First-principles data

We ran r2SCAN on the migration of a substitutional In impurity atom into a neighboring V_Rh in metallic rhodium (Fm-3m) (2.69 Å hop along (0, 0.5, 0.5) in fractional coordinates) (remark: not checked against measurements) and found that its energy barrier E_b is 0.74 eV.
We ran RPBE on a single Ca self-diffusion hop by the vacancy mechanism in CaAl2 (Fd-3m) (3.46 Å hop along (0.25, 0.25, 0.25) in fractional coordinates) (remark: not checked against measurements) and found that its energy barrier E_b is 0.58 eV.
We ran r2SCAN on a single Si self-diffusion hop by the vacancy mechanism in dihafnium silicide (I4/mcm) (2.59 Å hop along (0, 0, -0.5) in fractional coordinates) (remark: not checked against measurements) and found that its energy barrier E_b is 1.68 eV.
We ran PBEsol on the migration of a substitutional Ge impurity atom into a neighboring V_Ru in elemental ruthenium (P63/mmc) (2.7 Å hop along (1, 1, 0) in fractional coordinates) (remark: not checked against measurements) and found that its energy barrier E_b is 0.57 eV.
When the jump of one host Rh atom into a neighboring Rh vacancy in RhSi (Pnma) (3.01 Å jump with fractional vector 0, -0.5, 0.4) is calculated with PBEsol (remark: not checked against measurements), the energy barrier E_b is 3.28 eV.
When the jump of one host Zr atom into a neighboring Zr vacancy in ZrSi2 (Cmcm) (3.67 Å jump with fractional vector 0, 0, -1) is calculated with r2SCAN (remark: not checked against measurements), the energy barrier E_b is 5.24 eV.
We ran RPBE on the migration of a substitutional Re impurity atom into a neighboring V_Ir in iridium (Fm-3m) (2.72 Å hop along (0, 0.5, 0.5) in fractional coordinates) (remark: not checked against measurements; not relaxed in its magnetic state) and found that its energy barrier E_b is 3.18 eV.
We ran r2SCAN on the jump of one solute Ni atom into a neighboring Al vacancy in Al (Fm-3m) (2.83 Å jump with fractional vector 0, 0.5, 0.5) (remark: not checked against measurements) and found that its energy barrier E_b is 0.93 eV.
We ran RPBE on a single Al self-diffusion hop by the vacancy mechanism in YAl3 (P63/mmc) (2.78 Å hop along (0.14, -0.14, 0.5) in fractional coordinates) (remark: not checked against measurements) and found that its energy barrier E_b is 0.77 eV.
When the migration of a substitutional Hf impurity atom into a neighboring V_Au in gold (Fm-3m) (2.92 Å hop along (0, 0.5, 0.5) in fractional coordinates) is calculated with PBEsol (remark: not checked against measurements; may depend on the cell's size), the energy barrier E_b is 1.25 eV.
When a single Al self-diffusion hop by the vacancy mechanism in LiAl3 (Pm-3m) (2.83 Å hop along (0, 0.5, 0.5) in fractional coordinates) is calculated with r2SCAN (remark: not checked against measurements), the energy barrier E_b is 0.74 eV.
When the migration of a substitutional Ti impurity atom into a neighboring V_W in wolfram (Im-3m) (2.74 Å hop along (0.5, 0.5, 0.5) in fractional coordinates) is calculated with r2SCAN (remark: not checked against measurements), the energy barrier E_b is 1.39 eV.
When the jump of one host Mo atom into a neighboring Mo vacancy in Mo3Al (Pm-3n) (2.47 Å jump with fractional vector 0.5, 0, 0) is calculated with r2SCAN (remark: not checked against measurements), the energy barrier E_b is 1.51 eV.
We ran RPBE on the migration of a substitutional Sn impurity atom into a neighboring V_Ta in elemental tantalum (Im-3m) (2.86 Å hop along (0.5, 0.5, 0.5) in fractional coordinates) (remark: not checked against measurements) and found that its energy barrier E_b is 0.60 eV.
We ran PBEsol on the jump of one host Al atom into a neighboring Al vacancy in CuAl (C2/m) (2.9 Å jump with fractional vector 0.25, 0, 0.01, from the 4i Al site whose nearest neighbor is Cu at 2.50 Å to an equivalent one, cell with β = 125°) (remark: not checked against measurements) and found that its energy barrier E_b is 0.76 eV.
When the migration of a substitutional Ge impurity atom into a neighboring V_Cu in copper (Fm-3m) (2.53 Å hop along (0, 0.5, 0.5) in fractional coordinates) is calculated with r2SCAN (remark: not checked against measurements), the energy barrier E_b is 0.57 eV.
When a single Si self-diffusion hop by the vacancy mechanism in zirconium monosilicide (Cmcm) (3.77 Å hop along (-1, 0, 0) in fractional coordinates) is calculated with r2SCAN (remark: not checked against measurements), the energy barrier E_b is 3.83 eV.
When the migration of a substitutional Ta impurity atom into a neighboring V_Ag in metallic silver (Fm-3m) (2.9 Å hop along (0, 0.5, 0.5) in fractional coordinates) is calculated with PBEsol (remark: not checked against measurements; not relaxed in its magnetic state), the energy barrier E_b is 0.96 eV.
When a single Al self-diffusion hop by the vacancy mechanism in AlHf (Cmcm) (3.25 Å hop along (1, 0, 0) in fractional coordinates) is calculated with PBEsol (remark: not checked against measurements), the energy barrier E_b is 1.48 eV.
When a single Zr self-diffusion hop by the vacancy mechanism in AlZr (Cmcm) (4.08 Å hop along (0, 0.32, 0.5) in fractional coordinates) is calculated with RPBE (remark: not checked against measurements), the energy barrier E_b is 3.42 eV.
We ran RPBE on a single W self-diffusion hop by the vacancy mechanism in pentatungsten trisilicide (I4/mcm) (2.73 Å hop between equivalent W 16k sites, jump vector (-0.2, 0.2, 0) in fractional coordinates) (remark: not checked against measurements) and found that its energy barrier E_b is 2.82 eV.
We ran RPBE on a single Pt self-diffusion hop by the vacancy mechanism in platinum monosilicide (Pnma) (2.9 Å hop along (0.01, -0.5, -0.38) in fractional coordinates) (remark: not checked against measurements; the crystal distorts easily, so it may depend on the cell) and found that its energy barrier E_b is 1.49 eV.
When a single Al self-diffusion hop by the vacancy mechanism in YAl2 (Fd-3m) (2.78 Å hop along (0, -0.25, 0.25) in fractional coordinates) is calculated with RPBE (remark: not checked against measurements), the energy barrier E_b is 0.78 eV.
We ran PBEsol on a single Al self-diffusion hop by the vacancy mechanism in tantalum trialuminide (I4/mmm) (Al(4d) → equivalent Al(4d) in the Al3Ti-type (D0_22) structure, d = 2.71 Å, jump vector (-0.5, -0.5, 0) in units of a, b, c) (remark: not checked against measurements) and found that its energy barrier E_b is 0.57 eV.